With r2SCAN, we obtain for Cr substituting for B in wurtzite BP (P63mc) (1 in 36) a substitution energy E_sub of 3.84 eV. Calculations on Zr substituting for Ta in HfTa2Nb3N6 (P-6m2) (1 in 8) with r2SCAN yield a substitution energy E_sub of -1.09 eV. Calculations on the point defect Mo_Ti in cubic titanium trialuminide (1 in 8) with r2SCAN+SOC (remark: doubtful: it includes the strain energy of another functional's geometry) yield a substitution energy E_sub of 1.20 eV. Calculations on As substituting for S (site 2 of 2) in Tl3BS3 (P21/m) (1 in 12) with vdW-DF-cx (remark: doubtful: it includes the strain energy of another functional's geometry) yield a substitution energy E_sub of 2.98 eV. Calculations on the point defect Ru_Fe in FePt₂Sn₄ (P1̄) (1 in 4) with r2SCAN yield a substitution energy E_sub of -0.02 eV. Calculations on the point defect Ge_Cu in stannite-type Cu₂ZnSiTe₄ (1 in 10) with HSE06 (remark: doubtful) yield a substitution energy E_sub of 2.54 eV. Calculations on the point defect Nb_Zr in MgZrAuAg (F4̄3m) (1 in 8) with rMS-RPBEl (remark: doubtful: it includes the strain energy of another functional's geometry) yield a substitution energy E_sub of 1.46 eV. Calculations on the point defect Ni_Zn (site 1 of 4) in ordered Mg₀.₁₂₅Zn₀.₈₇₅O (C2/m) (1 in 21) with PBEsol yield a substitution energy E_sub of 1.60 eV. With HSE06, we obtain for the point defect Ga_Zn in BaMgZn₂Al₂ (P3̄m1) (1 in 8) a substitution energy E_sub of -0.28 eV. Calculations on Ca substituting for Ba in BaHOI (Pnma) (1 in 8) with SOGGA (remark: doubtful: it includes the strain energy of another functional's geometry) yield a substitution energy E_sub of 0.34 eV. With r2SCAN+SOC, we obtain for the point defect Ba_La in La₂Ag₃CuAl₄ (C222) (1 in 6) (remark: doubtful: it includes the strain energy of another functional's geometry) a substitution energy E_sub of 1.11 eV. Calculations on the point defect B_C in Si₄CGe₃ (P3m1) (1 in 4) with r2SCAN yield a substitution energy E_sub of -1.23 eV. With r2SCAN+SOC, we obtain for the point defect Zn_Al (next to 6 Ni) in Pt₂Ni₂Cu₂Al₉ (P3̄m1) (1 in 27) (remark: doubtful: it includes the strain energy of another functional's geometry) a substitution energy E_sub of 0.82 eV. Calculations on the point defect Zn_Al (site 3 of 4) in ordered Ga₀.₂Al₀.₈P₀.₄As₀.₆ (Cm) (1 in 12) with r2SCAN+D3(BJ)-ATM yield a substitution energy E_sub of 1.53 eV. With PET-MAD-S 1.6 (machine-learned potential), we obtain for the point defect As_Sn in stannite-type CCdTS (1 in 4) a substitution energy E_sub of 1.59 eV. With SOGGA11, we obtain for Ga substituting for In in Nb3In (P4/mmm) (1 in 8) a substitution energy E_sub of -0.25 eV. With PBEsol, we obtain for the point defect C_N (site 5 of 8) in YSc₄In₃N₈ (Pm) (1 in 16) a substitution energy E_sub of 3.53 eV. With r2SCAN, we obtain for the point defect Ir_Cu in chalcopyrite copper aluminum telluride (1 in 8) (remark: doubtful) a substitution energy E_sub of 2.33 eV. Calculations on the point defect Co_Al in AlB₂ (aluminum diboride) (P6/mmm) (1 in 18) with HSE06 (remark: doubtful: it includes the strain energy of another functional's geometry) yield a substitution energy E_sub of -0.43 eV. Calculations on the point defect Li_Mg in Mg₂Pt₉Sb (P4/mmm) (1 in 8) with PET-OMAD-S (machine-learned potential) yield a substitution energy E_sub of 0.83 eV. With r2SCAN, we obtain for the point defect Cd_Pd in Pd₃In (Pm3̄m) (1 in 24) a substitution energy E_sub of -0.53 eV. Calculations on the point defect Pb_In (site 1 of 2) in BaIn₂O₄ (P2₁/m) (1 in 8) with optB86b-vdW (remark: doubtful: it includes the strain energy of another functional's geometry) yield a substitution energy E_sub of 1.87 eV. Calculations on the point defect P_In in corundum-type indium sesquioxide (R3̄c) (1 in 16) with r2SCAN+rVV10 yield a substitution energy E_sub of 2.35 eV. With SevenNet-0 (machine-learned potential), we obtain for Al substituting for Fe in Sr2FeGa3 (P63/mmc) (1 in 6) (remark: not the ground state) a substitution energy E_sub of -1.23 eV. Calculations on the point defect Ag_Ti in L12 TiIr₃ (1 in 8) with mBEEF yield a substitution energy E_sub of 5.63 eV. Calculations on the point defect Mo_V in VSiSb (P4/nmm) (1 in 8) with r2SCAN yield a substitution energy E_sub of 0.30 eV. Calculations on the point defect Lu_Y (next to 3 As, 2 Bi and 1 Se) in Y₄BiAs₂Se (P2/m) (1 in 16) with HSE06 yield a substitution energy E_sub of 0.33 eV. With HSE06, we obtain for the point defect Be_Mg (next to 3 Se and 1 Te) in Mg₂Cd₄Se₅Te (P3m1) (1 in 8) (remark: doubtful: it includes the strain energy of another functional's geometry) a substitution energy E_sub of 1.78 eV. Calculations on the point defect Ga_Al in Sc₃Pt₂Al (C2/m) (1 in 6) with SG4 (remark: doubtful: it includes the strain energy of another functional's geometry) yield a substitution energy E_sub of -0.30 eV. With HSE06, we obtain for the point defect In_Al (site 3 of 3) in Ba₂Ag₃Al₄Sn (C222) (1 in 12) a substitution energy E_sub of -0.29 eV. Calculations on the point defect Cu_Ag in Ag₂HgGeSe₃Te (Cm) (1 in 8) with PBEsol+D3(BJ) (remark: doubtful: it includes the strain energy of another functional's geometry) yield a substitution energy E_sub of -0.19 eV. Calculations on the point defect Hg_Cd (site 1 of 8) in ordered CdS₀.₇₅Se₀.₂₅ (R3m) (1 in 24) with r2SCAN+SOC (remark: doubtful: it includes the strain energy of another functional's geometry) yield a substitution energy E_sub of 1.15 eV.